[HSE06 on r²SCAN geometries] SiC (silicon carbide) (space group F-43m), boron interstitial at the Si-core Lomer edge dislocation, Burgers vector 1/2⟨110⟩, line along ⟨110⟩, glide plane (001), core structure: 5/7 ring, one defect per 12.3 Å of line (remark: the same calculation in r2SCAN missed its lab check in Si; the crystal between the cell's cores is strongly sheared): binding energy to the dislocation (positive if they attract, Fermi level at mid-gap, charge +1 at the core and +3 in the bulk) = 3.72 eV, binding energy to the dislocation (positive if they attract, charge +1) = 4.46 eV